Computed values

We ran HSE06+D3 on C4H4Cl2 (space group P-1, no. 2) (at 3 gigapascals) and found that its calculated band gap is 3.26 eV.

When ordered Ga0.625Al0.375Te0.125Se0.875 (space group P3m1, no. 156) (at 1.5 gigapascals) is calculated with HSE06+D3, the calculated band gap is 1.06 eV.

We ran HSE06 hybrid DFT on tin lead oxide (Sn3PbO8) (space group Pm, no. 6) ((001) plane strained biaxially by +2%, remaining dimensions unchanged) and found that its calculated band gap is 1.51 eV.

When lutetium bismuth sulfide (Lu5BiS4) (space group Immm, no. 71) is calculated with HSE06 hybrid DFT, the calculated band gap is 0.00 eV.

We ran MS-B86bl on titanium aluminum oxide (Ti6Al2O) (space group Fm-3m, no. 225) and found that its calculated band gap is 0.00 eV.

When AgF6KNaRb (space group F-43m, no. 216) is calculated with PBEsol+SOC, the calculated band gap is 0.00 eV.

We ran RS-DDH on strontium scandium oxide (Sr3Sc2O6) (space group I4/mmm, no. 139) (shear strain of +6.75% between the [100] and [001] directions) and found that its calculated band gap is 4.78 eV.

We ran PBEsol+DMFT on molybdenum nickel silicide (MoNi2Si2) (space group I4/mmm, no. 139) and found that its calculated band gap is 0.00 eV.